First-principles data

At the optPBE-vdW level, corundum-type indium sulfide(11-20) (d_slab = 6.6 Å) shows an electron affinity of 5.59 eV.
At the r²SCAN level, a Zn-for-In substitution (site 1 of 2) in Pd12In3Sn (P4/mmm, no. 123) (1 in every 6 substituted) shows a cell length a of 3.998 Å, a unit-cell parameter c of 15.83 Å, an average distance from the dopant site to its 12 nearest neighbors of 2.780 Å and a change in average atomic volume of -1.082 %.
According to HSE06, a Ni-for-Au substitution in La2Au (Pnma, no. 62) (1 in every 8 substituted) (remark: doubtful: it includes the strain energy of another functional's geometry) has a substitutional energy of 1.22 eV.
At the PBEsol level, cotunnite-type MnF2 (Pnma) (remark: not the ground state) shows a total magnetic moment per atom of 1.67 μ_B/atom.
According to r²SCAN, a Sb-for-Se substitution (next to 6 Ge) in Sn2Ge5Se2Te5 (Cm, no. 8) (1 in every 6 substituted) has a calculated widest DOS gap near the Fermi level E_F of 0.460 eV and a calculated electronic gap between occupied and empty levels of 0.000 eV.
According to HSE12s, YPdSn (P-62m, no. 189) has a bulk modulus of 101 GPa.
According to HSE06, Ta9Zn2Pd25 (Cm, no. 8) (dopants close together) has a DOS within ~0.4 eV of E_F of 0.312 states/eV per atom.
According to r²SCAN+rVV10, SrNiTeO6(11-20) (P312, no. 149) (d_slab = 5.0 Å) has a total magnetic moment per atom of 0.22 μ_B/atom.